First-principles data

When the reaction O-BCl2* + H2O2 → O-BCl(OOH)* + HCl (co-reactant's ligand exchange; following O-H* + BCl3 → O-BCl2* + HCl; the grafted B is bonded to one O of the surface) on α-cristobalite SiO₂(101) with a single-silanol density of 4.9 nm⁻² (computational cell spanning 1.63 nm^2) is calculated with RPBE//r²SCAN+rVV10 (remark: r2SCAN+rVV10 missed its lab check on barriers), the intrinsic activation energy (adsorbed state to transition state) is 0.32 eV, the barrier height measured from the separated reactants is 0.18 eV, the reverse energy barrier from the product state before desorption is 0.66 eV and the overall activation energy (maximum energy increase from any state to any later state, including desorption) is 0.32 eV.